Calculated properties

Cu<sub>5</sub>CrP [P4/mmm] by MACE-MPA-0 (machine-learned potential) (remark: not the ground state; without LO-TO splitting) -> ω<sub>max</sub>(Γ) 281 1/cm
CS<sub>14</sub> [R-3m], at 1 GPa by rVV10 (remark: without LO-TO splitting) -> ω<sub>max</sub>(Γ) 1483 1/cm
HfBaS<sub>4</sub> [C2/c] by SevenNet-l3i5 (machine-learned potential) (remark: without LO-TO splitting) -> ω<sub>max</sub>(Γ) 492 1/cm
OsCaSrH<sub>6</sub> [F-43m] by MACE-MPA-0 (machine-learned potential) (remark: without LO-TO splitting) -> ω<sub>max</sub>(Γ) 1865 1/cm
Pr2HfN2S2 [I4/mmm] by MACE-MPA-0 (machine-learned potential) (remark: without LO-TO splitting) -> ω<sub>max</sub>(Γ) 542 1/cm
Rh4PdNi [Amm2] by MACE-MPA-0 (machine-learned potential) (remark: without LO-TO splitting) -> ω<sub>max</sub>(Γ) 217 1/cm
Bi<sub>2</sub>Cd [P-3m1] by vdW-DF2 (remark: without LO-TO splitting) -> ω<sub>max</sub>(Γ) 83 1/cm
PtCo2Pd [P3m1] by DFT-PBEsol (remark: without LO-TO splitting) -> ω<sub>max</sub>(Γ) 301 1/cm
In<sub>4</sub>BPAs<sub>4</sub> [Imm2] by PET-MAD-S 1.6 (machine-learned potential) (remark: without LO-TO splitting) -> ω<sub>max</sub>(Γ) 527 1/cm
NpO2F2 [R-3m], +1% uniaxial strain along [11-20] by MACE-MPA-0+D3(BJ) (machine-learned potential) (remark: without LO-TO splitting) -> ω<sub>max</sub>(Γ) 931 1/cm
ordered Al<sub>0.5</sub>Ga<sub>0.5</sub>N [R-3m] by DFT-PBEsol (remark: without LO-TO splitting) -> ω<sub>max</sub>(Γ) 683 1/cm
BaSrPb [P4/nmm] by HISS (remark: without LO-TO splitting) -> ω<sub>max</sub>(Γ) 133 1/cm
RuNbGe [P-6m2] by DFT-HSE06 (remark: without LO-TO splitting) -> ω<sub>max</sub>(Γ) 275 1/cm
V<sub>10</sub>SrO<sub>15</sub> [Cmce], +3% strain along the [010] axis, no transverse cell relaxation by MACE-MPA-0 (machine-learned potential) (remark: doubtful: it relaxed to a cell whose proportions differ from the given one's by over 8%; without LO-TO splitting) -> ω<sub>max</sub>(Γ) 505 1/cm
Li<sub>9</sub>NSe<sub>3</sub> [Pm-3m] by MACE-MPA-0+D3(BJ) (machine-learned potential) (remark: without LO-TO splitting) -> ω<sub>max</sub>(Γ) 566 1/cm
NbHf<sub>3</sub>CN<sub>2</sub> [Imm2] by PET-OMAD-S (machine-learned potential) (remark: without LO-TO splitting) -> ω<sub>max</sub>(Γ) 607 1/cm
C<sub>7</sub>H<sub>6</sub>N<sub>4</sub>S [P-1], at 1 GPa by rVV10 (remark: without LO-TO splitting) -> ω<sub>max</sub>(Γ) 3062 1/cm
ordered HgS<sub>0.6</sub>Se<sub>0.4</sub> [Cm] by Stillinger-Weber (force field) (remark: without LO-TO splitting) -> ω<sub>max</sub>(Γ) 344 1/cm
Al<sub>2</sub>NaLiSe<sub>4</sub> [I-42m] by PET-MAD-S 1.6 (machine-learned potential) (remark: without LO-TO splitting) -> ω<sub>max</sub>(Γ) 420 1/cm
Au<sub>2</sub>Pd<sub>9</sub>W [I4/mmm] by MACE-MPA-0 (machine-learned potential) (remark: without LO-TO splitting) -> ω<sub>max</sub>(Γ) 223 1/cm
Bi<sub>2</sub>SrS<sub>4</sub> [R-3m] by DFT (LDA) (remark: without LO-TO splitting) -> ω<sub>max</sub>(Γ) 274 1/cm
CuAu<sub>7</sub> [Cmmm] by DFT-PBEsol (remark: without LO-TO splitting) -> ω<sub>max</sub>(Γ) 195 1/cm
nickeline (NiAs) [P63/mmc], +2.25% biaxial strain in the (0001) plane by CHGNet 0.3.0 (machine-learned potential) (remark: without LO-TO splitting) -> ω<sub>max</sub>(Γ) 213 1/cm
Ti4Cr3C2N5 [R3m] by SevenNet-0 (machine-learned potential) (remark: without LO-TO splitting) -> ω<sub>max</sub>(Γ) 634 1/cm
Ni<sub>2</sub>CrHg<sub>5</sub>O<sub>8</sub> [P4/mmm] by SevenNet-0 (machine-learned potential) (remark: without LO-TO splitting) -> ω<sub>max</sub>(Γ) 533 1/cm
ZnPd<sub>2</sub>RuSc<sub>4</sub> [R-3m] by DFT-PBEsol (remark: without LO-TO splitting) -> ω<sub>max</sub>(Γ) 254 1/cm
Li<sub>2</sub>RbTlTe<sub>2</sub> [P4mm] by DFT-r2SCAN (remark: without LO-TO splitting) -> ω<sub>max</sub>(Γ) 321 1/cm
LuKTe<sub>4</sub> [P4/nbm] by LDA+U (remark: without LO-TO splitting) -> ω<sub>max</sub>(Γ) 168 1/cm
Ga<sub>4</sub>Bi<sub>4</sub>Se<sub>8</sub>TeS<sub>3</sub> [Pm] by PET-MAD-S 1.6+D3(BJ) (machine-learned potential) (remark: without LO-TO splitting) -> ω<sub>max</sub>(Γ) 418 1/cm
Mg<sub>4</sub>SrGe<sub>3</sub> [P4/mmm] by MACE-MPA-0 (machine-learned potential) (remark: without LO-TO splitting) -> ω<sub>max</sub>(Γ) 254 1/cm
In<sub>4</sub>AuPd<sub>2</sub> [C2/m] by DFT-r2SCAN (remark: without LO-TO splitting) -> ω<sub>max</sub>(Γ) 164 1/cm
Pd3Zn8 [C2/m] by PET-OMat-S (machine-learned potential) (remark: without LO-TO splitting) -> ω<sub>max</sub>(Γ) 192 1/cm